Relaxed structures from a DFT study of Ni on Si's site at the Si core of the basal 90° Shockley partial in SiC (P63mc)

They can include metastable forms and reference structures, such as a clean host or a free molecule. Learned potentials proposed many of the starting structures, and made any amorphous part.

The defect in the dipole's cell (C448NiSi447, charge -2), relaxed in r2SCAN:
896
Lattice="19.5304 -20.1947 -1.4829 17.7455 20.1947 1.5496 0 0 12.3107" pbc="T T T"
C 7.009 -2.979 -0.085
Si 5.329 -2.255 -0.103
C 19.098 -17.97 -0.029
Si 20.894 -17.347 -0.032
C 20.982 -15.453 -0.009
C 15.689 -15.42 -0.009
Si 17.459 -14.801 -0.005
Si 22.774 -14.829 -0.003
C 17.501 -12.906 0.015
C 22.814 -12.924 0.023
Si 15.738 -12.273 0.016
Si 21.041 -12.287 0.021
Si 26.389 -12.315 0.045
C 10.431 -10.412 0.024
C 15.738 -10.392 0.033
C 21.052 -10.393 0.039
Si 13.964 -9.776 0.033
Si 19.273 -9.759 0.04
Si 24.619 -9.748 0.048
C 8.648 -7.95 0.004
Si 10.421 -7.357 0.037
C 31.806 -5.315 0.034
Si 6.933 -4.853 -0.033
Si 28.17 -4.566 0.041
C 33.72 -2.805 0.002
C 28.156 -2.611 0.011
Si 31.938 -2.144 -0.004
C 26.399 -10.402 0.051
C 13.942 -7.896 0.051
C 19.251 -7.863 0.058
C 24.615 -7.837 0.062
C 29.972 -7.829 0.052
Si 15.698 -7.256 0.059
Si 21.024 -7.229 0.063
Si 26.398 -7.176 0.065
C 10.412 -5.506 0.061
C 15.646 -5.372 0.083
C 20.969 -5.34 0.083
C 26.38 -5.266 0.076
Si 12.139 -4.818 0.083
Si 17.396 -4.725 0.087
Si 22.743 -4.689 0.089
C 12.084 -2.932 0.13
C 17.28 -2.833 0.109
C 22.625 -2.8 0.115
Si 15.487 -2.218 0.121
Si 20.806 -2.183 0.111
Si 26.193 -2.033 0.138
C 15.258 -0.333 0.148
C 20.581 -0.302 0.13
Si 18.782 0.322 0.123
Si 10.32 -2.407 0.155
C 25.76 -0.256 0.213
Si 13.433 0.278 0.195
Si 24.063 0.359 0.168
C 9.897 -0.574 0.452
C 8.308 -0.559 1.1
C 4.433 -2.875 1.448
Si 7.888 -2.392 1.441
C 2.926 -0.319 1.414
C 29.482 -0.17 1.385
Si 4.754 0.291 1.366
C 4.936 2.182 1.431
Si 6.776 2.766 1.438
Si 18.235 -17.333 1.512
C 23.656 -15.474 1.532
C 18.328 -15.441 1.531
Si 14.835 -14.769 1.535
Si 20.107 -14.813 1.534
Si 7.767 -7.352 1.537
C 7.778 -5.494 1.52
C 30.973 -2.748 1.541
Si 2.707 -2.214 1.452
Si 34.654 -2.182 1.533
Si 29.151 -2.037 1.531
C 34.865 -0.289 1.502
Si 36.668 0.334 1.508
Si 31.324 0.405 1.468
C 31.572 2.287 1.514
Si 33.344 2.883 1.522
Si 28.165 3.013 1.527
C 6.82 4.674 1.494
C 28.204 4.889 1.544
Si 29.954 5.461 1.545
Si 10.429 10.439 1.544
C 15.798 12.311 1.532
C 21.099 12.284 1.533
Si 17.581 12.933 1.528
Si 22.871 12.885 1.534
Si 12.237 12.979 1.532
C 17.64 14.826 1.508
C 22.906 14.764 1.511
Si 14.087 15.491 1.508
Si 19.429 15.452 1.502
C 19.548 17.35 1.472
Si 17.801 17.996 1.475
C 14.864 -12.885 1.553
C 20.152 -12.914 1.556
C 25.488 -12.949 1.577
Si 13.095 -12.267 1.554
Si 18.383 -12.282 1.557
Si 23.712 -12.296 1.567
C 13.091 -10.398 1.57
C 18.389 -10.393 1.575
C 23.725 -10.394 1.582
Si 11.314 -9.806 1.566
Si 16.614 -9.762 1.576
Si 21.942 -9.755 1.582
Si 27.291 -9.748 1.593
C 11.303 -7.942 1.576
C 16.589 -7.872 1.595
C 21.927 -7.855 1.599
C 27.295 -7.827 1.6
Si 13.055 -7.296 1.592
Si 18.354 -7.24 1.6
Si 23.707 -7.209 1.604
Si 29.076 -7.169 1.59
C 13.019 -5.422 1.618
C 18.296 -5.354 1.621
C 23.665 -5.319 1.622
C 29.088 -5.246 1.579
Si 9.541 -4.918 1.601
Si 14.754 -4.75 1.626
Si 20.059 -4.711 1.626
Si 25.447 -4.643 1.627
Si 30.908 -4.649 1.568
C 19.938 -2.821 1.647
Si 18.134 -2.2 1.649
C 10.512 2.084 1.647
C 15.943 2.202 1.645
C 21.262 2.228 1.636
C 26.486 2.428 1.58
Si 12.308 2.769 1.645
Si 17.712 2.835 1.634
Si 23.016 2.864 1.63
C 12.239 4.671 1.602
C 17.619 4.726 1.606
C 22.929 4.758 1.602
Si 8.627 5.286 1.56
Si 14.025 5.331 1.6
Si 19.389 5.362 1.601
Si 24.679 5.42 1.59
C 8.636 7.216 1.554
C 13.993 7.239 1.577
C 19.342 7.257 1.579
C 24.647 7.301 1.576
C 29.965 7.335 1.562
Si 12.206 7.864 1.569
Si 17.563 7.878 1.575
Si 22.876 7.889 1.575
Si 28.184 7.919 1.564
C 12.207 9.776 1.551
C 17.551 9.771 1.556
C 22.857 9.766 1.56
Si 15.776 10.408 1.551
Si 21.091 10.394 1.554
Si 26.399 10.378 1.564
C 9.556 -3.086 1.665
C 14.653 -2.858 1.657
C 25.35 -2.764 1.666
Si 12.87 -2.26 1.679
Si 23.508 -2.152 1.658
C 17.925 -0.316 1.663
C 23.234 -0.282 1.704
Si 16.115 0.309 1.677
Si 21.448 0.334 1.673
C 12.579 -0.377 1.761
Si 10.707 0.185 1.89
Ni 26.75 0.471 1.852
Si 7.49 0.206 2.748
C 5.616 -0.361 2.877
Si 28.716 0.61 2.928
C 19.099 -17.97 3.048
Si 20.895 -17.347 3.046
Si 6.933 -4.853 3.044
C 7.008 -2.979 2.993
Si 5.329 -2.254 2.975
C 32.209 -0.256 2.994
Si 2.064 0.32 2.962
Si 34.009 0.352 3.032
C 7.684 2.104 2.967
C 2.237 2.212 2.985
Si 4.051 2.825 2.978
Si 5.929 5.331 3.034
C 14.97 14.844 3.049
C 20.286 14.808 3.045
Si 22.067 15.421 3.041
Si 16.77 15.468 3.043
C 16.886 17.365 3.019
C 20.983 -15.453 3.069
C 15.693 -15.42 3.07
Si 17.461 -14.801 3.074
Si 22.774 -14.829 3.075
C 17.502 -12.906 3.093
C 22.815 -12.924 3.1
Si 15.738 -12.272 3.095
Si 21.041 -12.287 3.099
Si 26.389 -12.316 3.123
C 10.43 -10.412 3.102
C 15.738 -10.392 3.112
C 21.052 -10.394 3.117
C 26.399 -10.402 3.129
Si 13.964 -9.776 3.112
Si 19.273 -9.759 3.118
Si 24.619 -9.749 3.126
C 8.648 -7.949 3.082
C 13.942 -7.896 3.129
C 19.251 -7.864 3.136
C 24.615 -7.839 3.14
C 29.972 -7.83 3.131
Si 10.421 -7.357 3.115
Si 15.698 -7.256 3.137
Si 21.024 -7.23 3.141
Si 26.399 -7.179 3.142
C 10.412 -5.506 3.139
C 31.806 -5.315 3.108
Si 28.18 -4.583 3.123
C 33.723 -2.807 3.077
C 28.175 -2.646 3.101
Si 31.944 -2.142 3.064
C 34.199 2.242 3.057
C 29.027 2.44 3.07
Si 9.546 2.691 3.138
Si 25.633 2.921 3.117
Si 30.764 2.962 3.063
C 9.529 4.624 3.117
C 14.939 4.709 3.145
C 20.282 4.736 3.143
C 25.559 4.82 3.127
C 30.824 4.837 3.081
Si 11.323 5.296 3.131
Si 16.716 5.352 3.14
Si 22.044 5.374 3.135
Si 27.309 5.46 3.085
C 11.312 7.218 3.109
C 16.673 7.251 3.117
C 21.999 7.266 3.117
C 27.299 7.331 3.101
Si 9.531 7.865 3.094
Si 14.887 7.872 3.112
Si 20.226 7.88 3.114
Si 25.524 7.907 3.109
C 9.537 9.785 3.083
C 14.882 9.772 3.093
C 20.208 9.767 3.096
C 25.512 9.775 3.104
Si 13.104 10.418 3.087
Si 18.439 10.403 3.091
Si 23.74 10.383 3.096
C 13.124 12.329 3.072
C 18.456 12.3 3.071
C 23.739 12.26 3.078
Si 14.915 12.948 3.068
Si 20.233 12.917 3.068
C 15.646 -5.373 3.161
C 20.969 -5.341 3.16
C 26.383 -5.272 3.157
Si 12.139 -4.818 3.161
Si 17.396 -4.726 3.164
Si 22.744 -4.691 3.166
C 12.083 -2.932 3.208
C 17.279 -2.834 3.186
C 22.627 -2.803 3.191
Si 10.32 -2.407 3.233
Si 15.486 -2.218 3.198
Si 20.808 -2.187 3.187
Si 26.254 -2.073 3.191
C 15.258 -0.333 3.225
C 20.586 -0.305 3.203
Si 18.786 0.321 3.198
Si 24.164 0.357 3.213
C 13.249 2.17 3.196
C 18.615 2.215 3.175
C 23.903 2.249 3.165
Si 15.026 2.817 3.179
Si 20.375 2.846 3.167
Si 13.432 0.278 3.272
C 25.936 -0.298 3.416
C 9.897 -0.574 3.529
C 8.307 -0.559 4.178
C 29.613 -0.186 4.428
Si 4.754 0.292 4.444
C 4.433 -2.875 4.526
Si 7.888 -2.392 4.519
Si 2.707 -2.214 4.53
C 2.926 -0.319 4.492
Si 31.389 0.393 4.528
C 4.936 2.182 4.508
Si 6.776 2.766 4.516
C 19.548 17.35 4.549
C 17.999 19.892 4.527
Si 18.239 -17.333 4.591
C 23.656 -15.474 4.61
C 18.329 -15.44 4.609
Si 14.832 -14.774 4.611
Si 20.108 -14.813 4.612
C 14.86 -12.889 4.63
C 20.152 -12.914 4.634
Si 13.092 -12.27 4.631
Si 18.383 -12.282 4.635
Si 23.712 -12.296 4.645
C 13.09 -10.401 4.647
Si 11.314 -9.806 4.643
Si 7.767 -7.351 4.614
C 7.778 -5.494 4.598
Si 30.916 -4.656 4.647
C 30.994 -2.758 4.62
Si 34.656 -2.182 4.609
Si 29.196 -2.045 4.591
C 34.867 -0.289 4.575
Si 36.67 0.333 4.583
C 31.589 2.283 4.592
Si 33.354 2.884 4.6
Si 28.168 3.031 4.612
C 6.82 4.674 4.571
C 28.182 4.883 4.628
Si 8.627 5.286 4.638
Si 29.949 5.456 4.622
C 8.637 7.216 4.632
C 29.958 7.329 4.64
Si 12.206 7.864 4.646
Si 28.181 7.92 4.64
C 12.207 9.776 4.628
C 17.551 9.771 4.633
C 22.858 9.766 4.637
Si 10.429 10.439 4.622
Si 15.776 10.408 4.628
Si 21.091 10.394 4.631
Si 26.398 10.379 4.641
C 15.798 12.31 4.609
C 21.099 12.283 4.611
Si 17.581 12.932 4.606
Si 22.871 12.885 4.612
Si 12.237 12.979 4.608
C 17.64 14.825 4.585
C 22.906 14.764 4.589
Si 14.088 15.491 4.585
Si 19.429 15.452 4.579
Si 17.801 17.996 4.551
C 25.488 -12.949 4.654
C 18.39 -10.393 4.653
C 23.725 -10.394 4.661
Si 16.615 -9.762 4.655
Si 21.942 -9.756 4.66
Si 27.291 -9.749 4.672
C 11.303 -7.942 4.654
C 16.589 -7.873 4.673
C 21.927 -7.856 4.677
C 27.296 -7.827 4.679
Si 13.055 -7.296 4.67
Si 18.354 -7.241 4.678
Si 23.707 -7.212 4.681
Si 29.078 -7.173 4.671
C 13.019 -5.422 4.696
C 18.296 -5.354 4.699
C 23.663 -5.323 4.699
C 29.093 -5.25 4.663
Si 9.541 -4.917 4.679
Si 14.754 -4.751 4.704
Si 20.058 -4.712 4.702
Si 25.446 -4.653 4.709
C 9.556 -3.086 4.743
C 14.652 -2.858 4.735
C 19.937 -2.822 4.722
C 25.357 -2.78 4.743
Si 18.134 -2.201 4.725
Si 23.516 -2.158 4.727
C 17.925 -0.316 4.737
Si 21.459 0.334 4.732
C 10.511 2.084 4.725
C 15.944 2.202 4.722
C 21.268 2.227 4.707
C 26.444 2.378 4.708
Si 12.308 2.768 4.722
Si 17.712 2.835 4.709
Si 23.02 2.861 4.694
C 12.239 4.671 4.68
C 17.619 4.726 4.682
C 22.932 4.754 4.675
Si 14.025 5.331 4.678
Si 19.388 5.361 4.676
Si 24.679 5.417 4.657
C 13.993 7.239 4.654
C 19.341 7.257 4.656
C 24.647 7.298 4.651
Si 17.563 7.878 4.653
Si 22.876 7.888 4.651
Si 12.87 -2.26 4.756
C 12.578 -0.377 4.838
C 23.266 -0.278 4.756
Si 16.115 0.308 4.753
Si 26.644 0.521 4.933
Si 10.707 0.185 4.968
Si 7.489 0.206 5.825
Si 28.824 0.552 5.934
C 5.616 -0.361 5.954
Si 2.064 0.32 6.04
C 7.684 2.104 6.045
C 19.101 -17.97 6.127
Si 20.896 -17.347 6.124
C 20.983 -15.453 6.147
C 15.69 -15.422 6.147
Si 6.933 -4.853 6.122
C 7.008 -2.979 6.071
Si 5.329 -2.254 6.052
Si 31.957 -2.145 6.144
C 32.231 -0.259 6.077
Si 34.023 0.351 6.113
C 2.237 2.212 6.062
C 34.205 2.242 6.136
C 29.015 2.406 6.136
Si 4.052 2.825 6.056
Si 30.764 2.948 6.135
Si 5.929 5.331 6.112
C 13.125 12.329 6.149
C 18.456 12.3 6.148
Si 14.916 12.947 6.145
Si 20.232 12.918 6.146
C 14.971 14.843 6.126
C 20.286 14.808 6.123
Si 22.067 15.421 6.119
Si 16.771 15.467 6.12
C 16.887 17.365 6.096
Si 17.46 -14.801 6.151
Si 22.774 -14.829 6.153
C 17.501 -12.906 6.171
C 22.815 -12.924 6.178
Si 15.736 -12.275 6.172
Si 21.041 -12.287 6.177
Si 26.389 -12.316 6.201
C 10.43 -10.411 6.179
C 15.738 -10.393 6.189
C 21.052 -10.393 6.195
C 26.399 -10.402 6.207
Si 13.964 -9.777 6.189
Si 19.273 -9.759 6.196
Si 24.619 -9.749 6.204
C 8.648 -7.949 6.159
C 13.942 -7.897 6.206
C 19.251 -7.863 6.214
C 24.615 -7.837 6.218
C 29.973 -7.831 6.21
Si 10.421 -7.356 6.192
Si 15.698 -7.256 6.215
Si 21.024 -7.229 6.218
Si 26.401 -7.18 6.222
C 10.412 -5.506 6.216
C 15.645 -5.373 6.238
C 20.969 -5.34 6.238
C 26.386 -5.271 6.237
C 31.81 -5.318 6.188
Si 12.139 -4.818 6.238
Si 17.395 -4.725 6.242
Si 22.743 -4.69 6.241
Si 28.177 -4.575 6.196
C 33.73 -2.81 6.156
C 28.169 -2.608 6.169
C 18.614 2.215 6.25
Si 9.546 2.691 6.216
Si 20.374 2.846 6.241
Si 25.583 2.961 6.232
C 9.529 4.624 6.195
C 14.939 4.709 6.222
C 20.282 4.736 6.218
C 25.55 4.831 6.206
C 30.816 4.825 6.158
Si 11.323 5.296 6.209
Si 16.716 5.352 6.217
Si 22.043 5.374 6.209
Si 27.303 5.467 6.171
C 11.312 7.218 6.187
C 16.673 7.251 6.194
C 21.999 7.265 6.193
C 27.297 7.333 6.18
Si 9.531 7.865 6.172
Si 14.887 7.872 6.19
Si 20.225 7.88 6.191
Si 25.521 7.909 6.186
C 9.538 9.784 6.161
C 14.882 9.772 6.17
C 20.208 9.767 6.173
C 25.512 9.775 6.181
Si 13.104 10.418 6.165
Si 18.439 10.403 6.168
Si 23.739 10.384 6.173
C 23.738 12.26 6.156
C 12.083 -2.932 6.285
C 17.279 -2.834 6.263
C 22.626 -2.8 6.263
Si 10.32 -2.407 6.311
Si 15.486 -2.218 6.275
Si 20.806 -2.186 6.261
Si 26.217 -2.076 6.275
C 15.257 -0.333 6.301
C 20.59 -0.303 6.27
Si 13.432 0.278 6.349
Si 18.786 0.321 6.269
Si 24.068 0.361 6.325
C 13.249 2.171 6.274
C 23.875 2.256 6.254
Si 15.026 2.817 6.256
C 25.851 -0.226 6.449
C 9.897 -0.573 6.607
C 8.307 -0.559 7.255
C 29.62 -0.192 7.505
Si 4.753 0.292 7.522
C 4.432 -2.875 7.604
Si 7.888 -2.392 7.596
Si 2.707 -2.214 7.608
C 2.924 -0.318 7.571
Si 31.399 0.387 7.607
C 4.935 2.182 7.586
Si 6.776 2.766 7.593
C 6.82 4.674 7.649
C 19.549 17.35 7.626
Si 17.802 17.996 7.629
C 17.998 19.892 7.605
Si 18.238 -17.334 7.668
C 23.656 -15.474 7.687
C 18.328 -15.441 7.686
Si 14.83 -14.776 7.689
Si 20.108 -14.813 7.689
C 14.859 -12.891 7.708
C 20.152 -12.914 7.711
C 25.488 -12.949 7.732
Si 13.091 -12.271 7.71
Si 18.383 -12.282 7.713
Si 23.712 -12.296 7.723
C 13.09 -10.402 7.724
C 18.39 -10.393 7.731
C 23.725 -10.393 7.738
Si 11.314 -9.806 7.721
Si 16.614 -9.763 7.732
Si 21.943 -9.755 7.738
Si 27.291 -9.749 7.75
C 11.303 -7.942 7.731
Si 7.767 -7.351 7.692
Si 13.055 -7.296 7.747
Si 29.078 -7.169 7.747
C 7.778 -5.494 7.676
C 29.091 -5.24 7.738
Si 30.918 -4.657 7.725
C 30.995 -2.759 7.696
Si 34.659 -2.183 7.689
Si 29.198 -2.046 7.672
C 34.871 -0.29 7.659
Si 36.672 0.333 7.664
C 31.587 2.278 7.667
Si 33.355 2.882 7.677
Si 28.166 3.019 7.688
C 28.18 4.874 7.701
Si 8.627 5.286 7.716
Si 24.67 5.427 7.742
Si 29.947 5.451 7.7
C 8.637 7.216 7.71
C 13.994 7.238 7.732
C 19.342 7.257 7.733
C 24.644 7.303 7.728
C 29.956 7.325 7.717
Si 12.206 7.864 7.724
Si 17.563 7.878 7.73
Si 22.872 7.89 7.729
Si 28.18 7.921 7.72
C 12.207 9.776 7.706
C 17.551 9.771 7.711
C 22.856 9.767 7.715
Si 10.429 10.438 7.7
Si 15.776 10.408 7.706
Si 21.09 10.395 7.709
Si 26.398 10.38 7.719
C 15.798 12.31 7.687
C 21.098 12.284 7.689
Si 17.581 12.932 7.683
Si 22.87 12.886 7.689
Si 12.239 12.976 7.686
C 17.64 14.825 7.663
C 22.906 14.764 7.666
Si 14.092 15.488 7.663
Si 19.43 15.452 7.657
C 16.589 -7.873 7.75
C 21.928 -7.853 7.755
C 27.297 -7.827 7.757
Si 18.354 -7.24 7.756
Si 23.708 -7.209 7.759
C 13.02 -5.421 7.773
C 18.296 -5.354 7.776
C 23.665 -5.315 7.777
Si 9.541 -4.917 7.756
Si 14.754 -4.75 7.782
Si 20.058 -4.711 7.78
Si 25.447 -4.645 7.782
C 9.556 -3.086 7.821
C 14.653 -2.857 7.812
C 19.937 -2.82 7.798
C 25.35 -2.754 7.816
Si 12.87 -2.259 7.834
Si 18.133 -2.2 7.802
Si 23.491 -2.156 7.81
C 17.924 -0.315 7.811
C 23.214 -0.28 7.848
Si 16.114 0.309 7.829
Si 21.426 0.335 7.818
C 10.512 2.084 7.803
C 15.943 2.202 7.799
C 21.253 2.229 7.788
C 26.432 2.391 7.783
Si 12.308 2.768 7.8
Si 17.711 2.835 7.786
Si 22.997 2.871 7.784
C 12.239 4.671 7.757
C 17.619 4.726 7.759
C 22.924 4.761 7.755
Si 14.025 5.33 7.755
Si 19.388 5.361 7.754
C 12.579 -0.377 7.916
Si 10.708 0.185 8.046
Si 26.618 0.54 8.022
Si 7.49 0.206 8.903
C 5.616 -0.361 9.032
Si 28.812 0.547 9.008
C 7.008 -2.979 9.148
Si 5.329 -2.254 9.13
Si 2.063 0.32 9.12
C 7.684 2.104 9.123
C 2.237 2.212 9.141
Si 4.051 2.824 9.134
C 19.097 -17.97 9.206
Si 20.894 -17.347 9.202
C 20.982 -15.453 9.225
C 15.69 -15.422 9.223
Si 17.46 -14.802 9.228
Si 22.774 -14.829 9.23
C 17.501 -12.907 9.248
Si 15.737 -12.274 9.249
C 8.648 -7.95 9.237
Si 6.933 -4.853 9.2
C 33.728 -2.81 9.234
C 28.164 -2.603 9.245
Si 31.953 -2.146 9.226
C 32.223 -0.26 9.163
Si 34.017 0.35 9.195
C 34.204 2.241 9.213
C 29.007 2.398 9.208
Si 30.76 2.942 9.212
C 30.813 4.821 9.234
Si 5.929 5.331 9.19
Si 27.301 5.465 9.25
Si 9.531 7.864 9.25
C 9.538 9.784 9.239
C 14.883 9.772 9.248
Si 13.105 10.417 9.243
Si 18.439 10.403 9.246
C 13.125 12.328 9.228
C 18.455 12.3 9.226
C 23.738 12.26 9.233
Si 14.916 12.946 9.223
Si 20.232 12.918 9.223
C 14.972 14.842 9.205
C 20.286 14.808 9.201
Si 22.066 15.422 9.196
Si 16.772 15.467 9.199
C 16.889 17.364 9.175
C 22.814 -12.924 9.256
Si 21.041 -12.287 9.254
Si 26.389 -12.316 9.279
C 10.43 -10.412 9.256
C 15.738 -10.393 9.266
C 21.052 -10.393 9.272
C 26.399 -10.402 9.285
Si 13.964 -9.776 9.266
Si 19.273 -9.759 9.273
Si 24.619 -9.748 9.281
C 13.943 -7.896 9.283
C 19.251 -7.863 9.292
C 24.615 -7.836 9.295
C 29.972 -7.829 9.287
Si 10.421 -7.357 9.27
Si 15.698 -7.256 9.292
Si 21.024 -7.229 9.296
Si 26.4 -7.177 9.297
C 10.412 -5.506 9.294
C 15.646 -5.372 9.316
C 20.968 -5.34 9.315
C 26.384 -5.266 9.309
C 31.809 -5.318 9.266
Si 12.139 -4.818 9.316
Si 17.396 -4.725 9.319
Si 22.741 -4.689 9.322
Si 28.175 -4.57 9.275
C 17.28 -2.833 9.341
C 22.619 -2.8 9.346
Si 20.8 -2.184 9.341
Si 18.775 0.322 9.35
C 18.609 2.215 9.329
C 23.865 2.261 9.328
Si 9.546 2.691 9.293
Si 15.027 2.817 9.334
Si 20.367 2.848 9.324
Si 25.571 2.968 9.32
C 9.529 4.624 9.273
C 14.939 4.709 9.3
C 20.279 4.738 9.297
C 25.545 4.837 9.282
Si 11.323 5.296 9.287
Si 16.717 5.351 9.295
Si 22.038 5.377 9.292
C 11.312 7.218 9.265
C 16.674 7.251 9.272
C 21.997 7.268 9.271
C 27.296 7.331 9.256
Si 14.888 7.872 9.268
Si 20.224 7.88 9.269
Si 25.521 7.911 9.264
C 20.207 9.768 9.251
C 25.512 9.776 9.258
Si 23.739 10.384 9.251
C 12.084 -2.932 9.363
Si 10.32 -2.407 9.388
Si 15.487 -2.217 9.353
Si 26.209 -2.069 9.363
C 15.259 -0.332 9.379
C 20.568 -0.302 9.353
Si 13.433 0.279 9.427
Si 24.038 0.365 9.406
C 13.249 2.171 9.351
C 25.82 -0.22 9.497
C 9.897 -0.573 9.685
C 8.308 -0.559 10.333
C 2.925 -0.319 10.648
C 29.592 -0.19 10.596
Si 4.754 0.291 10.6
Si 18.233 -17.334 10.747
C 4.433 -2.875 10.681
Si 7.888 -2.392 10.674
Si 2.707 -2.214 10.686
C 34.858 -0.289 10.743
Si 36.665 0.334 10.745
Si 31.375 0.388 10.691
C 4.936 2.182 10.664
C 31.586 2.277 10.742
Si 6.776 2.766 10.671
C 6.82 4.674 10.727
C 17.64 14.826 10.742
C 22.906 14.764 10.744
Si 14.091 15.488 10.741
Si 19.429 15.452 10.735
C 19.548 17.35 10.705
Si 17.801 17.996 10.709
C 17.996 19.892 10.686
C 23.656 -15.474 10.765
C 18.327 -15.441 10.764
Si 14.831 -14.774 10.766
Si 20.107 -14.814 10.767
C 14.862 -12.888 10.785
C 20.151 -12.914 10.789
C 25.488 -12.949 10.81
Si 13.094 -12.268 10.786
Si 18.383 -12.282 10.79
Si 23.712 -12.296 10.8
C 13.091 -10.399 10.8
C 18.389 -10.393 10.808
C 23.725 -10.393 10.816
Si 11.314 -9.806 10.799
Si 16.614 -9.762 10.809
Si 21.942 -9.755 10.815
Si 27.291 -9.747 10.827
C 11.303 -7.942 10.809
C 16.589 -7.872 10.828
C 21.927 -7.854 10.832
C 27.295 -7.825 10.833
Si 7.767 -7.352 10.77
Si 13.055 -7.296 10.824
Si 18.354 -7.24 10.833
Si 23.707 -7.209 10.837
Si 29.076 -7.168 10.824
C 7.778 -5.494 10.753
C 29.088 -5.24 10.814
Si 9.541 -4.918 10.834
Si 30.914 -4.655 10.802
C 30.988 -2.758 10.773
Si 34.653 -2.182 10.769
Si 29.187 -2.043 10.759
C 26.422 2.397 10.849
Si 33.351 2.881 10.753
Si 28.158 3.016 10.767
C 12.239 4.671 10.835
C 17.619 4.726 10.839
C 22.923 4.763 10.833
C 28.179 4.874 10.777
Si 8.627 5.286 10.793
Si 14.025 5.331 10.833
Si 19.388 5.362 10.834
Si 24.669 5.431 10.824
Si 29.945 5.45 10.779
C 8.637 7.216 10.788
C 13.994 7.238 10.81
C 19.342 7.257 10.812
C 24.643 7.308 10.804
C 29.957 7.325 10.795
Si 12.206 7.864 10.802
Si 17.563 7.878 10.808
Si 22.872 7.892 10.807
Si 28.18 7.92 10.798
C 12.207 9.776 10.784
C 17.551 9.771 10.789
C 22.856 9.768 10.793
Si 10.429 10.439 10.777
Si 15.777 10.408 10.784
Si 21.09 10.395 10.787
Si 26.398 10.379 10.797
C 15.798 12.31 10.765
C 21.098 12.284 10.766
Si 17.581 12.933 10.762
Si 22.87 12.886 10.767
Si 12.238 12.977 10.764
C 13.02 -5.421 10.851
C 18.296 -5.353 10.854
C 23.663 -5.317 10.854
Si 14.754 -4.75 10.859
Si 20.058 -4.71 10.859
Si 25.444 -4.643 10.857
C 9.556 -3.086 10.898
C 14.653 -2.857 10.89
C 19.937 -2.819 10.88
C 25.346 -2.764 10.887
Si 12.87 -2.26 10.912
Si 18.133 -2.199 10.882
Si 23.495 -2.146 10.891
C 17.924 -0.315 10.895
C 23.191 -0.274 10.923
Si 16.114 0.309 10.91
Si 21.42 0.337 10.896
C 10.512 2.084 10.88
C 15.943 2.202 10.878
C 21.251 2.231 10.867
Si 12.308 2.768 10.878
Si 17.71 2.835 10.867
Si 23 2.871 10.871
C 12.58 -0.377 10.994
Si 10.708 0.185 11.123
Si 26.572 0.539 11.107
Si 7.49 0.206 11.98
C 5.617 -0.361 12.11
Si 28.731 0.567 12.094
Si 2.064 0.32 12.196
C 7.685 2.104 12.2
C 2.237 2.212 12.218
Si 4.051 2.824 12.211
C 32.187 -0.255 12.256
Si 33.998 0.352 12.28
C 34.196 2.241 12.293
C 29.016 2.408 12.274
Si 30.757 2.948 12.283
C 30.818 4.826 12.31
Si 5.929 5.331 12.267
Si 27.305 5.462 12.333
C 11.312 7.218 12.342
C 27.299 7.332 12.333
Si 9.531 7.865 12.327
Si 14.888 7.872 12.346
Si 20.225 7.88 12.348
Si 25.523 7.907 12.343
C 9.537 9.785 12.316
C 14.882 9.772 12.326
C 20.208 9.767 12.329
C 25.512 9.775 12.337
Si 13.104 10.418 12.321
Si 18.439 10.403 12.324
Si 23.739 10.383 12.329
C 13.125 12.329 12.306
C 18.456 12.3 12.304
C 23.739 12.26 12.311
Si 14.916 12.947 12.301
Si 20.232 12.918 12.301
C 14.97 14.843 12.284
C 20.286 14.808 12.279
Si 22.067 15.421 12.274
Si 16.77 15.468 12.277
C 16.885 17.366 12.253
C 13.249 2.171 12.429
C 18.612 2.215 12.409
C 23.876 2.262 12.405
Si 9.546 2.691 12.371
Si 15.026 2.817 12.413
Si 20.371 2.847 12.405
Si 25.6 2.964 12.408
C 9.529 4.624 12.35
C 14.939 4.709 12.378
C 20.281 4.737 12.377
C 25.545 4.846 12.354
Si 11.323 5.296 12.364
Si 16.716 5.352 12.373
Si 22.042 5.376 12.372
C 16.673 7.251 12.35
C 21.999 7.268 12.35
C 17.998 19.892 13.762
